{"formula": "Ru(0001) (clean surface)", "case": "surface Ru atom (bonded to 9 Ru, and to O and C of the adsorbate; level with the adsorbate-free surface's top heavy atom) beside reacted CoCp(CO)2 (split into C6H5CoO (on Ru) and CO (on Ru)), surface coverage 0.99 nm⁻²", "xc": "r2SCAN on r2SCAN+rVV10 geometries", "remark": "other products may be lower", "Ru Bader charge (ground state) [e]": 0.18, "Bader charge on core-ionised Ru, counting the hole's positive charge [e]": -0.12}
{"formula": "bare, unpassivated (110) RuAl", "case": "surface Ru atom (bonded to H, 6 Al and 4 Ru; level with the adsorbate-free surface's top heavy atom; one of 2 alike) beside intact adsorbed Ti(NMe2)4, surface coverage 1.00 nm⁻²", "xc": "r2SCAN on r2SCAN+rVV10 geometries", "Ru Bader charge (ground state) [e]": -1.77, "Bader charge on core-ionised Ru, counting the hole's positive charge [e]": -1.61, "CLS_max − CLS_min for Ru 3d5/2 over like atoms (initial state) [eV]": 0.06}